alpha-quartz silica, Pt_i | HSE06 hybrid DFT | transition level above valence band (+2/+1) 1.71 eV | transition level below conduction band (+2/+1) 6.10 eV | transition level above valence band (+1/0) 3.59 eV | transition level below conduction band (+1/0) 4.21 eV | transition level above valence band (0/-2) 6.25 eV | transition level below conduction band (0/-2) 1.56 eV